DFT results

Compound  Space group  System  Theory  Remark  Result
AsBaBiCaCd  Cmc21, orthorhombic  -  r2SCAN  -  hole mass (harmonic mean over directions) 0.159 m_e
AgAuInPd  P42/mmc, tetragonal  neutral vacant In site, 32-atom supercell, referenced to the pure elements  r2SCAN  -  defect formation energy 1.4 eV
B4Mn  -  thin film exposing the (010) face, thickness ~11 Å, Al replacing the outermost B atoms  HSE06  -  density of states within about 0.2 eV of the Fermi level 0.122 states/eV per atom; spin polarisation near the Fermi level -46.69 %; largest spin moment on one atom 0.999 μB
Al5PAsSb3  R3m  neutral As vacancy, 40-atom cell  r2SCAN  -  calculated gap between filled and empty levels 0.000 eV
Ba2Ti5O9  P4/mmm  -  r2SCAN  -  lattice constant a 4.003 Å; lattice constant c 12.26 Å
NbV2Ga3F18  P-1  -  GW (G₀W₀@r2SCAN)  -  calculated band gap 2.0 eV
Cr12Sn3Si  Fm-3  -  LDA  doubtful: it includes the strain energy of another functional's geometry  energy of formation 0.1 eV/atom
AuSn3Sb  P21/c  (001) surface, 11.9 Å film  BEEF-vdW  -  calculated band gap 0.0 eV
BrCClN2Pb2  Cm, monoclinic  -  PET-OMAD-S (machine-learned potential)  -  shear modulus (Hill average) 12.99 GPa; Young's modulus (Hill average) 34.50 GPa; highest zone-centre vibration of the computed cell 1934 cm⁻¹; energy of mixing from Pb2CN2Cl2 and Pb2CN2Br2 in the C2/m structure 2.722 meV/atom; Poisson's ratio (Hill average) 0.328; longitudinal speed of sound in a polycrystal 2.869 km/s
Ga6SSeTe4  Cm, monoclinic  -  MACE-MPA-0+D3(BJ) (machine-learned potential)  -  lowest optical phonon at the zone centre (negative if imaginary) 36.41 cm⁻¹
chalcopyrite As2CdGe  I-42d, tetragonal  Au at the Ge position, 1 of 8 replaced  MS1  -  calculated gap between filled and empty levels 0.000 eV
S2Se2SnTi  Cm, monoclinic  P at the S position (site 3 of 3), 1 of 12 replaced  r2SCAN+SOC  doubtful: it includes the strain energy of another functional's geometry  substitution energy 1.7 eV
SbTi5 (010)  Cmmm, orthorhombic  19.5 Å thick layer  PBEsol  -  calculated band gap 0.0 eV
La6RhTe2  P31m, trigonal  -  PBEsol  -  density of states within about 0.4 eV of the Fermi level 0.982 states/eV per atom
Ba2Ca3Sr2  R-3m, rhombohedral  -  r2SCAN  -  density of states within about 0.4 eV of the Fermi level 1.392 states/eV per atom
Cu2CoCrO4  C2/m  F substituting for O (next to 3 Co and 1 Cu), 1 in 16  optB88-vdW  doubtful: it includes the strain energy of another functional's geometry  substitution energy 0.7 eV
AlMnV4  P4/mmm, tetragonal  Nb at the vanadium position (next to 4 Al, 1 Mn and 9 V), 1 of 16 replaced  MS0  -  density of states within about 0.4 eV of the Fermi level 1.037 states/eV per atom
Ca3Ge2La (110)  Pmc21, orthorhombic  4.2 Å thick layer  r2SCAN  -  surface energy 0.7 J/m2
Hg4MgSeTe4  Imm2, orthorhombic  neutral vacant Te site (site 3 of 4), calculated in a cell of 30 atoms  M06-SX  -  calculated widest gap near the Fermi level 1.174 eV; calculated gap between filled and empty levels 1.174 eV
HISr  P4/nmm, tetragonal  two-dimensional crystal, 2-layer stack  MVS  -  ionization energy 6.9 eV
HgGeO3  R-3c  -  r2SCAN  -  onset of strong absorption (10 per μm) 3.054 eV; reflectance at 589 nm 18.82 %; refractive index at 589 nm 2.512; extinction coefficient at 589 nm 0.207; refractive index at 193 nm 1.964; extinction coefficient at 193 nm 0.940
BaCoO6SrW  F-43m, cubic  -  OFR2  not the ground state  density of states within about 0.4 eV of the Fermi level 0.344 states/eV per atom; spin polarisation near the Fermi level -92.14 %; largest spin moment on one atom 2.602 μB
Ag2AlTe3  Cc, monoclinic  -  mBEEF  -  density of states within about 0.4 eV of the Fermi level 0.455 states/eV per atom
Ba2Ge6Sr  Immm, orthorhombic  -  WC  -  density of states within about 0.4 eV of the Fermi level 0.319 states/eV per atom
GeIr6Zn5  Cmmm, orthorhombic  -  HSE06  -  calculated band gap 0.0 eV
Al6MnSi2 (10-10)  P-62m, hexagonal  17.7 Å thick layer  optB86b-vdW  doubtful: it includes the strain energy of another functional's geometry  surface energy 1.2 J/m2
InRh4Se8  I-4m2, tetragonal  Cl at the Se position (4-fold site), 1 of 16 replaced  PBEsol  -  substitution energy -0.4 eV
Pt2ScZn  I-4m2, tetragonal  -  HSEsol  -  calculated band gap 0.0 eV
Bi2O2Te  I4/mmm, tetragonal  -  r2SCAN  -  density of states within about 0.4 eV of the Fermi level 0.048 states/eV per atom
NiPt2Zn  I4/mmm, tetragonal  -  LDA  -  net moment 0.2 μB/atom
AlPd2  -  thin film exposing the (001) face, thickness ~15 Å, Pt replacing the outermost Pd atoms  HSE06  doubtful  density of states within about 0.2 eV of the Fermi level 0.289 states/eV per atom
AsCaMgSbSr (110)  Cmc21, orthorhombic  8.7 Å thick layer  revTPSS  -  ionization energy 3.1 eV